At the LDA level, lanthanum-doped wurtzite Ga<sub>0.75</sub>Sc<sub>0.25</sub>N (8.33% of cation sites) (zero stress, one Ga<sub>32</sub>Sc<sub>12</sub>La<sub>4</sub>N<sub>48</sub> special quasirandom structure (SQS)) (remark: not checked against measurements) shows a lattice constant a of 3.310 Å and a lattice constant c of 5.190 Å.
At the PBEsol ΔSCF on r²SCAN+rVV10 geometries level, a Si atom (bonded to 4 O) of intact adsorbed Si(OEt)4 on bare Rh(111) slab (surface coverage 1.01 nm⁻²) (remark: not checked against measurements; the hole is probably overscreened in this small cell) shows a core-level Si 2p3/2 binding-energy shift (relative to Si bonded to 4 O in gaseous Si(OEt)4, after adding the adsorbate-free surface's work function) of 0.84 eV.
At the r2SCAN level, a Zn atom (neighbours O at 1.96, 1.97, 1.97 and 2.08 Å; H at 1.73 Å; nearest metal Zn at 2.79 Å; 1.73 Å from the defect) at interstitial H (charge 0; as H on metal; nearest metals Zn at 1.7 Å, Zn at 1.8 Å, In at 2.4 Å, Zn at 2.5 Å and In at 3.2 Å) in glassy InGaZnO<sub>4</sub> (remark: a learned potential made the glass; the isotropic part lacks core polarization; this form is never the stable one in HSE06) shows an isotropic ⁶⁷Zn hyperfine coupling of -38.0 MHz, a principal ⁶⁷Zn hyperfine value (smallest in size) of -25.7 MHz, a principal ⁶⁷Zn hyperfine value (middle in size) of -35.8 MHz and a principal ⁶⁷Zn hyperfine value (largest in size) of -52.5 MHz.
According to r²SCAN+rVV10//rev-vdW-DF2, the decomposition step of surface-bound cyclic CH(CH<sub>2</sub>CH<sub>3</sub>)CH<sub>2</sub>CH<sub>2</sub>CH<sub>2</sub>CH<sub>2</sub>CH<sub>2</sub> to cyclic C(CH<sub>2</sub>CH<sub>3</sub>)CH<sub>2</sub>CH<sub>2</sub>CH<sub>2</sub>CH<sub>2</sub>CH<sub>2</sub> plus adsorbed H on Mo(111) (remark: the same calculation in rev-vdW-DF2 missed its lab check) has an activation barrier from the adsorbed reactant of 0.56 eV and an energy of the transition state relative to the gas-phase reactant of -0.38 eV.